With r²SCAN+rVV10, we obtain for IrTeI [P2<sub>1</sub>/m] a cell volume per atom of 28.5 Å³/atom.